First-principles data

r2SCAN ΔSCF on r2SCAN+rVV10 geometries run on bare monoclinic ZrO2(-111), surface Zr atom (bonded to 6 O, and to Cl of the adsorbate; 1.4 Å below the adsorbate-free surface's top heavy atom) beside intact adsorbed SiH2Cl2, coverage 0.75 per nm² (remark: its lab check passed, but had no case like this; at best metastable, as a reacted form is lower; less sure for a transition metal in a compound) finished: Zr 3d5/2 BE shift from the substrate signal = 0.10 eV, ΔBE_initial(Zr 3d5/2) vs. substrate peak = 0.08 eV, relaxation contribution to the Zr 3d5/2 chemical shift with respect to the substrate peak = 0.02 eV
HSE06 ΔSCF on r2SCAN+rVV10 geometries run on hydroxylated hexagonal La2O3(0001), with 10.0 OH per nm², Zr atom (in C6H18N3Zr; bonded to 3 N, and to 3 O of the surface) of the adsorbed product of the step O-H* + Zr(NMe2)4 → O-Zr(NMe2)3* + HNMe2, coverage 0.83 per nm² (remark: not checked against measurements; one of several forms of this termination; the surface is metastable, as it has a lower form; the product may have lower forms; a little less sure, as it converged slowly; less sure for a transition metal in a compound) finished: core-level Zr 3d5/2 binding-energy shift relative to Zr bonded to 4 N in gaseous Zr(NMe2)4 = -1.28 eV